First-principles data

At the PET-OMAD-S (machine-learned potential) level, CuAl2-type AgIn₂ (biaxially strained by +1.6% in the (001) plane, cell otherwise fixed) shows an energy relative to the unstrained cell of 4.289 meV/atom and a mean in-plane stress, positive in tension of 1.874 GPa.
According to PBEsol, Hg2Cd2S3Se in P3m1 (-1% biaxial strain in the (11-20) plane) has an energy relative to the unstrained cell of 1.239 meV/atom and a mean in-plane stress, positive in tension of -0.711 GPa.
According to LDA, Al₂NP in #160 (+1% (112̄0) biaxial strain) has an energy relative to the unstrained cell of 2.188 meV/atom and a mean in-plane stress, positive in tension of 2.492 GPa.
At the PBE level, a nanosheet of SnPt₄Se₁₀ (in-plane ε_xx = ε_yy = +3%) shows an energy relative to the unstrained cell of 19.84 meV/atom and a mean in-plane stress, positive in tension of 2.433 N/m.
At the LDA level, ordered NaBiS₁.₅Se₀.₅ in #44 (-0.8% uniaxial deformation along [001]) shows an energy relative to the unstrained cell of 0.441 meV/atom and a uniaxial stress, positive in tension of -0.706 GPa.
At the PET-OMat-S (machine-learned potential) level, Mo₂CrN₃ in #36 (+2.4% (001) biaxial strain) shows an energy relative to the unstrained cell of 10.94 meV/atom and a mean in-plane stress, positive in tension of 7.142 GPa.
At the PET-OMat-S (machine-learned potential) level, Ru2RhCo in Pmm2 (+2% biaxial strain in the (001) plane) shows an energy relative to the unstrained cell of 14.92 meV/atom and a mean in-plane stress, positive in tension of 8.702 GPa.
At the MACE-MPA-0 (machine-learned potential) level, a nanosheet of ordered Ga₀.₅Al₀.₅Te (in-plane ε_xx = ε_yy = +0.8%) shows an energy relative to the unstrained cell of 1.026 meV/atom and a mean in-plane stress, positive in tension of 0.544 N/m.
According to SevenNet-0 (machine-learned potential), Pt₃NiSi₄ in #36 (-2% (001) biaxial strain) has an energy relative to the unstrained cell of 5.433 meV/atom and a mean in-plane stress, positive in tension of -3.113 GPa.
According to MACE-MPA-0 (machine-learned potential), Be₃MgO₄ in #121 (biaxially strained by -1.5% in the (100) plane, cell otherwise fixed) has an energy relative to the unstrained cell of 4.423 meV/atom and a mean in-plane stress, positive in tension of -5.916 GPa.
According to GFN1-xTB (tight binding), ordered GaP₀.₄As₀.₆ in #160 (-1.5% (0001) biaxial strain) has an energy relative to the unstrained cell of 4.489 meV/atom and a mean in-plane stress, positive in tension of -2.116 GPa.
According to PET-MAD-S 1.6 (machine-learned potential), WMo2 in P-3m1 (-1% biaxial strain in the (0001) plane) has an energy relative to the unstrained cell of 3.695 meV/atom and a mean in-plane stress, positive in tension of -3.725 GPa.
At the PBEsol level, TlAl₂CAs in #99 (+1% (001) biaxial strain) shows an energy relative to the unstrained cell of 1.526 meV/atom and a mean in-plane stress, positive in tension of 1.243 GPa.
At the r²SCAN level, rhombohedral GaLaO₃ in #167 (+1.2% (0001) biaxial strain) shows an energy relative to the unstrained cell of 4.087 meV/atom and a mean in-plane stress, positive in tension of 4.596 GPa.
According to PBE+D3(BJ), ZrSnS₄ in #156 (+1.5% shear deformation between [11̄00] and [0001]) has an energy relative to the unstrained cell of 0.139 meV/atom and a shear stress of 0.138 GPa.
At the PBE level, ordered InAs₀.₅P₀.₅ in #115 (+2% uniaxial deformation along [001]) shows an energy relative to the unstrained cell of 1.765 meV/atom and a uniaxial stress, positive in tension of 1.036 GPa.